DFT results

Q: What does transition-state theory on RPBE//r²SCAN+rVV10 give for the reaction CH3* + H* → CH4(g) (recombinative desorption) at two top atoms that face each other across a trough (Ge-CH3 and Sn-H) on otherwise H-saturated Ge(110) (slab model with a 1.36 nm² lateral cell) (remark: r2SCAN+rVV10 missed its lab check on barriers)?
A: The log10 of the rate constant of crossing the barrier in s⁻¹ (from the start of the path, 300 °C) is -3.0, the log10 of the rate constant of crossing the barrier in s⁻¹ (from the start of the path, 400 °C) is -0.7 and the log10 of the rate constant of crossing the barrier in s⁻¹ (from the start of the path, 500 °C) is 1.1.

Task: estimate the transition-state theory on HSE06-D3(BJ)//r²SCAN+rVV10 result for the reaction O-H* + (O)2Si(OEt)2* → (O)3Si(OEt)* + EtOH (later ligand exchange; following O-H* + Si(OEt)4 → O-Si(OEt)3* + EtOH and then O-H* + O-Si(OEt)3* → (O)2Si(OEt)2* + EtOH; the grafted Si is bonded to two O of the surface) on hydroxylated α-Al2O3(0001) with 15.3 bridging OH per nm² (simulation box cross-sectional area: 1.37 nm2) (remark: r2SCAN+rVV10 missed its lab check on barriers).
Answer: log10 of the rate constant of crossing the barrier in s⁻¹ (100 °C) -2.0, log10 of the rate constant of crossing the barrier in s⁻¹ (200 °C) 1.2, log10 of the rate constant of crossing the barrier in s⁻¹ (300 °C) 3.2 and log10 of the rate constant of crossing the barrier in s⁻¹ (400 °C) 4.7

Task: estimate the transition-state theory on RPBE//r²SCAN+rVV10 result for the reaction O-Mn(C5H5)* + N2H4 → O-Mn(NHNH2)* + CpH (co-reactant's ligand exchange; following O-H* + MnCp2 → O-Mn(C5H5)* + CpH; the grafted Mn is bonded to one O and one OH of the surface) on α-cristobalite SiO2(101) with 4.9 single silanols per nm² (1.63 nm² cell) (remark: r2SCAN+rVV10 missed its lab check on barriers; the reference surface isn't in its lowest form).
Answer: log10 of the rate constant of crossing the barrier in s⁻¹ (from the adsorbed state, 300 °C) 6.2 and log10 of the rate constant of crossing the barrier in s⁻¹ (from the adsorbed state, 400 °C) 7.1

Task: estimate the transition-state theory on rev-vdW-DF2//r²SCAN+rVV10 result for the reaction OH* + NH3 → NH2* + H2O (surface group's replacement) on hydroxylated wurtzite ZnO(0001) surface with a bridging OH density of 5.6 nm⁻² (slab model with a 1.08 nm² lateral cell) (remark: not checked against measurements; the polar slab has an unscreened field; the product isn't quite the equation's; the products lie above the transition state).
Answer: log10 of the rate constant of crossing the barrier in s⁻¹ (from the adsorbed state, 100 °C) 8.1, log10 of the rate constant of crossing the barrier in s⁻¹ (from the adsorbed state, 200 °C) 8.9, log10 of the rate constant of crossing the barrier in s⁻¹ (from the adsorbed state, 300 °C) 9.5 and log10 of the rate constant of crossing the barrier in s⁻¹ (from the adsorbed state, 400 °C) 9.9

Task: estimate the transition-state theory on rev-vdW-DF2//r²SCAN+rVV10 result for the etch step (*N)2(*NH)Sn(NH2) + HF(g) → (*N)2(*NH)SnF + NH3(g) (HF replacing NH2; Sn in place of the reacting Si atom) on β-Si3N4(0001) with a mixed termination of 6.0 NH2 nm⁻² and 6.0 NH nm⁻² (simulation box with 1.50 nm² in-plane area) (remark: r2SCAN+rVV10 missed its lab check on barriers).
Answer: log10 of the rate constant of crossing the barrier in s⁻¹ (from the adsorbed state, 25 °C) 7.3, log10 of the rate constant of crossing the barrier in s⁻¹ (from the adsorbed state, 250 °C) 9.6 and log10 of the rate constant of crossing the barrier in s⁻¹ (from the adsorbed state, 600 °C) 10.8

Q: What does transition-state theory on ωB97M-V//r²SCAN+rVV10 give for the reaction H* + H* → H2(g) (recombinative desorption) at two bonded surface atoms (Ga-H and As-H) on otherwise clean In0.5Ga0.5As(110) surface (slab model with a 1.46 nm² lateral cell) (remark: r2SCAN+rVV10 missed its lab check on barriers; a higher saddle may lie on the way; one random arrangement of the alloy)?
A: The log10 of the rate constant of crossing the barrier in s⁻¹ (400 °C) is 1.8, the log10 of the rate constant of crossing the barrier in s⁻¹ (550 °C) is 3.8 and the log10 of the rate constant of crossing the barrier in s⁻¹ (700 °C) is 5.3.

Q: What does transition-state theory on rev-vdW-DF2//r²SCAN+rVV10 give for the reaction NH3(g) + C2H5* → NH2* + C2H6(g) (exchange with a surface group; the molecule's H atom bonds to the surface group's C atom, and the rest of the molecule stays on the surface) at a surface Al atom on otherwise H-covered AlN(0001) (H on three top atoms in four, a neighbouring Al bears H, 1.00 nm² cell) (remark: not checked against measurements; a higher saddle may lie on the way; the barrier may be largely the molecule's release from another site)?
A: The log10 of the rate constant of crossing the barrier in s⁻¹ (from the adsorbed state, 1100 °C) is 8.6, the log10 of the rate constant of crossing the barrier in s⁻¹ (from the adsorbed state, 1350 °C) is 9.3 and the log10 of the rate constant of crossing the barrier in s⁻¹ (from the adsorbed state, 1600 °C) is 9.8.

Q: What does transition-state theory on HSE06-D3(BJ)//r²SCAN+rVV10 give for the reaction Al(CH3)2* → AlCH3* + CH3* (decomposition of an adsorbed fragment; the group's CH3 moves to a surface Ge atom that is three or more bonds from its site, and its Al atom bonds to a surface Ge atom that is bonded to its site) at neighbouring atoms of two dimers in one row (Ge-Al(CH3)2 and Ge-CH3) on (001)-(2×1) surface of Ge, clean away from the reaction site (slab model with a 2.56 nm² lateral cell) (remark: r2SCAN+rVV10 missed its lab check on barriers; a higher saddle may lie on the way; may be too high, as neighbouring dimers tilt alike at a saddle; the surface rearranged as it relaxed)?
A: The log10 of the rate constant of crossing the barrier in s⁻¹ (from an intermediate, 300 °C) is 6.7, the log10 of the rate constant of crossing the barrier in s⁻¹ (from an intermediate, 400 °C) is 7.6 and the log10 of the rate constant of crossing the barrier in s⁻¹ (from an intermediate, 500 °C) is 8.3.

Q: What does transition-state theory on HSE06-D3(BJ)//r²SCAN+rVV10 with a ωB97M-V cluster correction give for the reaction O-H* + Si2Cl6 → O-Si(SiCl3)Cl2* + HCl (first ligand exchange; SiCl3 = trichlorosilyl) on Si(100)-2×1 slab with one OH on every dimer atom on one side of the row and one H on every dimer atom on the other (simulation box cross-sectional area: 1.18 nm2) (remark: r2SCAN+rVV10 missed its lab check on barriers; a higher saddle may lie on the way; a lower path may exist)?
A: The log10 of the rate constant of crossing the barrier in s⁻¹ (from the adsorbed state, 300 °C) is 7.5 and the log10 of the rate constant of crossing the barrier in s⁻¹ (from the adsorbed state, 400 °C) is 8.2.

Q: What does transition-state theory on ωB97M-V//r²SCAN+rVV10 give for the ligand transfer F* + BCl3 → Cl* + BFCl2, which hands Cl to a top La atom (originally bonded to 9 F; already with 1 Cl in place of as many F) on (0001) LaF3 (periodic surface cell, 1.33 nm² in area) (remark: r2SCAN+rVV10 missed its lab check on barriers; a lower path may exist; other bonds change too)?
A: The log10 of the rate constant of crossing the barrier in s⁻¹ (from the adsorbed state, 150 °C) is 6.1, the log10 of the rate constant of crossing the barrier in s⁻¹ (from the adsorbed state, 250 °C) is 7.4 and the log10 of the rate constant of crossing the barrier in s⁻¹ (from the adsorbed state, 350 °C) is 8.3.

Task: estimate the transition-state theory on r²SCAN+rVV10 result for the etch step *Ga + *OH + HCl(g) → *Ga-Cl + H2O(g) (HCl turning OH into H2O) on GaAs(110) with Ga–OH and As–H termination, one ligand per top-layer atom (periodic surface cell, 1.35 nm² in area) (remark: not checked against measurements; a higher saddle may lie on the way; the saddle covers only a later part of the step; the surface is metastable, as it has a lower form).
Answer: log10 of the rate constant of crossing the barrier in s⁻¹ (from the start of the path, 25 °C) 11.0, log10 of the rate constant of crossing the barrier in s⁻¹ (from the start of the path, 250 °C) 11.7 and log10 of the rate constant of crossing the barrier in s⁻¹ (from the start of the path, 600 °C) 12.1

Q: What does transition-state theory on HSE06-D3(BJ)//r²SCAN+rVV10 give for the reaction Ga(CH3)3(g) → Ga(CH3)2* + CH3* (dissociative adsorption; Ga(CH3)2 goes to the P atom and CH3 to the In atom) at two top atoms that face each other across a trough (bare In and bare P) on clean (110) InP (simulation box cross-sectional area: 1.47 nm2) (remark: r2SCAN+rVV10 missed its lab check on barriers)?
A: The log10 of the rate constant of crossing the barrier in s⁻¹ (from the adsorbed state, 400 °C) is 12.0, the log10 of the rate constant of crossing the barrier in s⁻¹ (from the adsorbed state, 550 °C) is 12.0 and the log10 of the rate constant of crossing the barrier in s⁻¹ (from the adsorbed state, 700 °C) is 12.1.

Q: What does transition-state theory on HSE06-D3(BJ)//r²SCAN+rVV10 give for the reaction H* + H* → H2(g) (recombinative desorption) at two bonded surface atoms (Sc-H and N-H) on otherwise clean GaN(10-10) surface (slab model with a 1.32 nm² lateral cell) (remark: r2SCAN+rVV10 missed its lab check on barriers)?
A: The log10 of the rate constant of crossing the barrier in s⁻¹ (700 °C) is 8.1, the log10 of the rate constant of crossing the barrier in s⁻¹ (900 °C) is 8.9 and the log10 of the rate constant of crossing the barrier in s⁻¹ (1100 °C) is 9.4.

Q: What does transition-state theory on r²SCAN+rVV10 give for the ligand transfer O* + CCl4 → O-CCl3* + Cl*, which hands Cl to a top Y atom (originally bonded to 5 O) on bare bixbyite Y2O3(111) (1.94 nm² cell) (remark: not checked against measurements; a lower path may exist; the ligand ends on another atom)?
A: The log10 of the rate constant of crossing the barrier in s⁻¹ (from the adsorbed state, 150 °C) is 7.1, the log10 of the rate constant of crossing the barrier in s⁻¹ (from the adsorbed state, 250 °C) is 8.3 and the log10 of the rate constant of crossing the barrier in s⁻¹ (from the adsorbed state, 350 °C) is 9.1.

Task: estimate the transition-state theory on ωB97M-V//r²SCAN+rVV10 result for the ligand transfer F* + Ti(NMe2)4 → NMe2* + TiF(NMe2)3, which hands NMe2 to a top Hf atom (originally bonded to 6 F) on (100) HfF4 (periodic surface cell, 1.52 nm² in area) (remark: r2SCAN+rVV10 missed its lab check on barriers; a higher saddle may lie on the way; a lower path may exist; the products lie above the transition state).
Answer: log10 of the rate constant of crossing the barrier in s⁻¹ (from the adsorbed state, 150 °C) 10.3, log10 of the rate constant of crossing the barrier in s⁻¹ (from the adsorbed state, 250 °C) 10.9 and log10 of the rate constant of crossing the barrier in s⁻¹ (from the adsorbed state, 350 °C) 11.2

Q: What does transition-state theory on HSE06-D3(BJ)//r²SCAN+rVV10 give for the reaction Ga(C2H5)3(g) → Ga(C2H5)2* + C2H5* (dissociative adsorption; Ga(C2H5)2 goes to the In adatom and C2H5 to the In rest atom) at an adatom and the nearest rest atom (bare In and bare In) on In-adatom-stabilized clean InN(0001)-(2×2) surface (slab model with a 1.30 nm² lateral cell) (remark: r2SCAN+rVV10 missed its lab check on barriers; a barrierless path may exist; a lower path may exist)?
A: The log10 of the rate constant of crossing the barrier in s⁻¹ (from the adsorbed state, 400 °C) is 11.2, the log10 of the rate constant of crossing the barrier in s⁻¹ (from the adsorbed state, 550 °C) is 11.5 and the log10 of the rate constant of crossing the barrier in s⁻¹ (from the adsorbed state, 700 °C) is 11.7.

Q: What does transition-state theory on HSE06-D3(BJ)//r²SCAN+rVV10 give for the reaction In (adatom) + Si (top layer) → In (top layer) + Si (adatom) (an adatom's exchange into the top layer) on biaxially strained (+3.0%) clean Si(001)-(2×1) (slab model with a 2.51 nm² lateral cell) (remark: not checked against measurements; a bare dimer is flat rather than buckled in some state; a structure isn't fully relaxed; its electronic state is in doubt; on this stretched face a flat dimer may be lower)?
A: The log10 of the rate constant of crossing the barrier in s⁻¹ (400 °C) is 0.5, the log10 of the rate constant of crossing the barrier in s⁻¹ (600 °C) is 3.3, the log10 of the rate constant of crossing the barrier in s⁻¹ (800 °C) is 5.1 and the log10 of the rate constant of crossing the barrier in s⁻¹ (1000 °C) is 6.3.

Q: What does transition-state theory on r²SCAN+rVV10 give for the ligand transfer F* + AlCl(CH3)2 → CH3* + AlFCl(CH3), which hands CH3 to a top Ba atom (originally bonded to 7 F) on (111) BaF2 (periodic surface cell, 1.48 nm² in area) (remark: this method missed its lab check on barriers; a higher saddle may lie on the way; a lower path may exist; the products lie above the transition state)?
A: The log10 of the rate constant of crossing the barrier in s⁻¹ (from the adsorbed state, 150 °C) is -19.2, the log10 of the rate constant of crossing the barrier in s⁻¹ (from the adsorbed state, 250 °C) is -13.0 and the log10 of the rate constant of crossing the barrier in s⁻¹ (from the adsorbed state, 350 °C) is -8.8.

Q: What does transition-state theory on RPBE//r²SCAN+rVV10 give for the reaction O-InCl2* + H2O → O-InCl(OH)* + HCl (co-reactant's ligand exchange; following O-H* + InCl3 → O-InCl2* + HCl; the grafted In is bonded to one O and one OH of the surface) on bixbyite In2O3(111) ALD starting surface with 3.4 bridging hydroxyls (OH) per nm² (slab model with a 1.78 nm² lateral cell) (remark: r2SCAN+rVV10 missed its lab check on barriers; a higher saddle may lie on the way; the products lie above the transition state; the saddle may be that of another motion)?
A: The log10 of the rate constant of crossing the barrier in s⁻¹ (from the adsorbed state, 400 °C) is 5.4.